Calculated properties

* Zr$_{2}$Pd$_{3}$Zn [#99]: DFT (r2SCAN) absorption of a small sphere in water (400 to 700 nm) 12 μm²/μm³, absorption of a small sphere in water (700 to 1350 nm) 5.6 μm²/μm³
* ScPd7Sb2 [I4/mmm]: DFT (r2SCAN) absorption of a small sphere in water (400 to 700 nm) 14 μm²/μm³, absorption of a small sphere in water (700 to 1350 nm) 4.6 μm²/μm³
* Sc4PdZnAl2 [R-3m]: DFT (r2SCAN) absorption of a small sphere in water (400 to 700 nm) 18 μm²/μm³, absorption of a small sphere in water (700 to 1350 nm) 6.9 μm²/μm³
* MgNiPtGa [#119]: DFT (r2SCAN) absorption of a small sphere in water (400 to 700 nm) 18 μm²/μm³, absorption of a small sphere in water (700 to 1350 nm) 5.4 μm²/μm³